(110)-oriented orthorhombic magnesium silicon nitride surface, outermost layer MgN, subsurface Mg, from the bulk band edges
functional: HSE06 hybrid DFT
ionization potential: 5.64 eV

MgHg3Te4 (space group Pmn21), (100) surface, ending in Hg2Te2 over MgHgTe2, from the bulk band edges
functional: HSE06 hybrid DFT
ionization potential: 5.46 eV

(20-1)-oriented CdCu2S3SeSn surface (space group Cm, No. 8), outermost layer CdSnS2, subsurface Cu2SeS, from the bulk band edges
functional: HSE06 hybrid DFT
ionization potential: 5.44 eV

RbMg(CO3)F (space group P-62m), (0001) surface, ending in RbF over MgCO3, from the bulk band edges
functional: HSE06 hybrid DFT
ionization potential: 5.69 eV

Ca2MgO3 (space group P-3m1), (10-11) surface, ending in half a plane of Ca over O and Mg, from the bulk band edges
functional: HSE06 hybrid DFT
ionization potential: 4.39 eV

stannous metaphosphate (SnP2O6) (space group P21/c, No. 14), (110) slab, outermost layer O, subsurface O, P, 3 O, PO, SnO, PO and P, from the bulk band edges
functional: HSE06 hybrid DFT
ionization potential: 8.07 eV

LiBeAs (space group P4/nmm), (100) surface, ending in LiBeAs over LiBeAs, from the bulk band edges
functional: HSE06 hybrid DFT
ionization potential: 4.60 eV

(11-1)-oriented Bi2O7Te2 surface (space group C2/m, No. 12), outermost layer BiO2, subsurface Te, from the bulk band edges
functional: HSE06 hybrid DFT
ionization potential: 5.89 eV

(011)-oriented H2MgO8Se2 surface (space group P21/c, No. 14), outermost layer O (out of HO), subsurface a half-occupied layer of O, Se, H, H (out of HO) and 2 O, from the bulk band edges
functional: r2SCAN meta-GGA
ionization potential: 9.01 eV

(11-1)-oriented As3Be2PSn2 surface (space group C2, No. 5), outermost layer As, subsurface BeSn, from the bulk band edges
functional: HSE06 hybrid DFT
ionization potential: 5.22 eV

(001)-oriented Cd4SSe2Te surface (space group I-42m, No. 121), outermost layer a half-occupied layer of Cd, subsurface TeS, from the bulk band edges
functional: r2SCAN+rVV10
ionization potential: 5.54 eV

(010)-oriented La2O6TiV surface (space group P21/c, No. 14), outermost layer O, subsurface O and La, from the bulk band edges
functional: r2SCAN+U
ionization potential: 3.48 eV

(201)-oriented HfO4Zn2 surface (space group C2/m, No. 12), outermost layer a half-occupied layer of O, subsurface a half-occupied layer of Hf, a half-occupied layer of O and Zn, from the bulk band edges
functional: HSE06 hybrid DFT
ionization potential: 6.75 eV

(20-1)-oriented Cu2In2STe3 surface (space group C2, No. 5), outermost layer Cu, subsurface S, from the bulk band edges
functional: HSE06 hybrid DFT
ionization potential: 5.44 eV

(311)-oriented AuCr4InS8 surface (space group F-43m, No. 216), outermost layer a half-occupied layer of S, subsurface S, S and In, from the bulk band edges
functional: HSE06 hybrid DFT
ionization potential: 5.72 eV

(001)-oriented C2H7GdO8S surface (space group P-1, No. 2), outermost layer H, subsurface H, from the bulk band edges
functional: r2SCAN+rVV10
ionization potential: 7.02 eV

(110)-oriented Cs2Ge2Se5 surface (space group C2/c, No. 15), outermost layer Cs, subsurface Se and 2 Se, from the bulk band edges
functional: HSE06 hybrid DFT
ionization potential: 4.75 eV

(001)-oriented α-divanadium pentoxide surface, outermost layer O, subsurface V, from the bulk band edges
functional: r2SCAN+rVV10
ionization potential: 8.91 eV

(10-2)-oriented C5H10ErNO8 surface (space group P21, No. 4), outermost layer H (out of HO), subsurface H, O (out of 3 O), H2N (out of H4NO), a half-occupied layer of C, CH, H, H (out of CHO), O (out of HO2), HO (out of HO2), CO (out of CHO), a half-occupied layer of C, H2O (out of H4NO), 2 O (out of 3 O), Er, C, O (out of HO) and HO, from the bulk band edges
functional: HSE06 hybrid DFT
remark: 4f levels left out
ionization potential: 7.53 eV

InSiTe3 (space group P-31m), (10-11) surface, ending in Te over In, from the bulk band edges
functional: r2SCAN+rVV10
ionization potential: 5.37 eV

(100)-oriented CaGeO5Si surface (space group C2/c, No. 15), outermost layer O, subsurface O and CaGeSiO, from the bulk band edges
functional: r2SCAN meta-GGA
ionization potential: 7.29 eV

(010)-oriented BeSe2Zn surface (space group Pna21, No. 33), outermost layer Se, subsurface ZnBe, pattern: 1 of 2 that end so, from the bulk band edges
functional: HSE06 hybrid DFT
ionization potential: 6.30 eV

(110)-oriented BFeMnO4 surface (space group Pnma, No. 62), outermost layer a half-occupied layer of O, subsurface O, from the bulk band edges
functional: HSE06 hybrid DFT
ionization potential: 5.19 eV

(101)-oriented stannite AZTS surface, outermost layer S, subsurface Sn, from the bulk band edges
functional: r2SCAN meta-GGA
ionization potential: 6.01 eV